First-principles data

Q: What does DFT (r2SCAN) give for W$_2$ZnC in R$\bar{3}$m, rhombohedral?
A: The Θ$_D$ (elastic) is 343.7 K.

Q: What does PET-OMAD-S (machine-learned potential) give for ZrMoSn$_2$S$_8$ in C2/m, monoclinic?
A: The formation energy per atom is -0.7 eV per atom.

Q: What does DFT-PBEsol give for V$_2$O$_5$ in C2/c, monoclinic (on the lattice of Ta2O5)?
A: The harmonic mean of the directional hole effective masses is 1.949 m_e.

Task: estimate the evGW0@r2SCAN result for Sc$_2$P$_2$Se$_3$Te$_3$ in Pm, monoclinic (at 4 GPa) (remark: doubtful).
Answer: calculated band-gap energy 0.4 eV

Q: What does MACE-MPA-0 (machine-learned potential) give for SbNO in Cc, monoclinic?
A: The average volume per atom is 23 Å³ per atom.

Task: estimate the r2SCAN+D3(BJ) result for Bi4O3Te3 in R3m.
Answer: average volume per atom 24 Å³ per atom

Task: estimate the DFT-PBEsol result for Rh$_5$InAl$_4$ in P4/mmm, tetragonal.
Answer: average volume per atom 14 Å³ per atom

Task: estimate the DFT (LDA) result for CuO in Cmce, orthorhombic.
Answer: density of states within about 0.2 eV of the Fermi energy 0.731 states/eV per atom

Q: What does hybrid DFT (HSE06) give for Sr$_2$In$_2$Bi in Cmmm, orthorhombic?
A: The density of states within about 0.2 eV of the Fermi energy is 0.377 states/eV per atom.

Q: What does AM05 give for CaPt$_2$ZnGa in P4/nmm, tetragonal?
A: The density of states within about 0.2 eV of the Fermi energy is 0.366 states/eV per atom.

Q: What does MEAM (force field) give for MnFe$_3$Ni$_8$ in Fmmm, orthorhombic (+3% shear strain between [001] and [010])?
A: The energy relative to the unstrained structure is 2.894 meV/atom and the τ is 2.722 GPa.

Q: What does DFT-PBEsol give for Ta$_2$Ir$_{12}$AlGa in I4/mmm, tetragonal?
A: The average volume per atom is 14 Å³ per atom.

Task: estimate the DFT-PBEsol result for Ti$_3$V$_2$C$_3$N$_2$ in I4/mmm, tetragonal.
Answer: bulk modulus K 301 GPa

Task: estimate the LAK result for Rb$_2$Au$_6$SnPb in R3m, rhombohedral (remark: doubtful: so small a gap may close between the k-points).
Answer: strong-absorption edge at α = 10 × 10⁴ cm⁻¹ 0.732 eV, reflectance (589 nm) 44.67 %, real part of the complex refractive index at 589 nm 2.682, optical extinction coefficient at a wavelength of 589 nm 2.415, real part of the complex refractive index at 193 nm 1.027 and optical extinction coefficient at a wavelength of 193 nm 1.390

Task: estimate the DFT-PBEsol result for InGa$_6$As$_5$Bi$_2$ in Imm2, orthorhombic (+2.25% biaxial strain in the (001) plane, other dimensions held).
Answer: calculated band-gap energy 0.0 eV

Q: What does PBEsol+DMFT give for Fe3Sn2 in R-3m (-1.5% biaxial strain in the (0001) plane)?
A: The largest local d moment surviving at long times in the paramagnet is 1.453 μB, the largest equal-time local magnetic moment of any d shell is 2.143 μB and the QP mass enhancement is 3.572.

Task: estimate the RS-DDH result for Ca$_3$GeO$_5$ in P$\bar{4}$3m, cubic (on the lattice of Sr3GeO5).
Answer: calculated direct band gap 4.636 eV

Q: What does r2SCAN+rVV10 give for NbAg$_5$Zn$_4$ in P4/mmm, tetragonal?
A: The density of states within about 0.2 eV of the Fermi energy is 0.391 states/eV per atom.

Q: What does rVV10 give for C$_{12}$H$_{10}$Cl$_2$HgN$_2$O$_4$ in P$\bar{1}$, triclinic?
A: The m$_e$* is 4.82 m_e.

Task: estimate the DFT-PBEsol result for MnFe$_3$PtNi in Pmm2, orthorhombic (remark: doubtful).
Answer: unit cell dimension a 2.559 Å, cell parameter along the b axis 3.589 Å, c 7.618 Å, crystallographic density D$_x$ 11.30 g cm⁻³, average nearest-neighbor distance 2.449 Å and minimum first-shell distance around Pt 2.559 Å

Task: estimate the DFT-PBEsol result for Sc$_4$CSeS$_2$ in Imma, orthorhombic (Imma order with 46% unlike pairs).
Answer: formation energy per atom -1.6 eV per atom

Q: What does r2SCAN+D3(BJ) give for 2H-NbSe$_2$ in P6$_3$/mmc, hexagonal (+2% uniaxial strain along [11-20], other dimensions held)?
A: The density of states within about 0.2 eV of the Fermi energy is 0.952 states/eV per atom, the energy relative to the unstrained structure is 3.892 meV/atom and the σ$_{uniaxial}$ (tensile > 0) is 2.798 GPa.

Task: estimate the PET-MAD-S 1.6+D3(BJ) (machine-learned potential) result for C$_{28}$H$_{12}$F$_4$N$_4$O$_2$S$_2$ in P$\bar{1}$, triclinic (at 2 GPa) (remark: without LO-TO splitting).
Answer: highest phonon wavenumber at q = 0 (without LO–TO splitting) 3218 cm-1

Task: estimate the rSCAN result for C6H3I2NSe3 in P-1 (remark: doubtful).
Answer: m$_e$* 1.51 m_e

Task: estimate the DFT-PBEsol result for Be3Zn3Se4Te2 in P3m1.
Answer: calculated band-gap energy 1.0 eV

Q: What does HSE06+D3 give for C20H16Br2 in P-1?
A: The calculated direct band gap is 4.339 eV.

Task: estimate the HSE06+D3 result for InSeCl in P3m1, trigonal.
Answer: calculated band-gap energy 2.6 eV

Task: estimate the DFT (r2SCAN) result for MgGa$_2$GeO$_6$ in R3, rhombohedral (on the lattice of MgGa2SnO6).
Answer: calculated band-gap energy 3.0 eV

Q: What does PET-OMAD-S+D3(BJ) (machine-learned potential) give for NbSI$_2$ in C2, monoclinic (remark: doubtful: it relaxed to a cell whose proportions differ from the given one's by over 8%)?
A: The bulk modulus K is 31 GPa.

Task: estimate the DFT-PBEsol result for Mn2Au3 in I4/mmm (+3% biaxial strain in the (001) plane, other dimensions held).
Answer: net magnetic moment μ 1.6 Bohr magnetons per atom

Q: What does rev-vdW-DF2 give for CSe$_2$ in P4$_2$/mnm, tetragonal?
A: The average volume per atom is 30 Å³ per atom.

Q: What does DFT-PBEsol give for Ba$_2$Bi$_2$S$_7$ in Imma, orthorhombic?
A: The formation energy per atom is -0.8 eV per atom.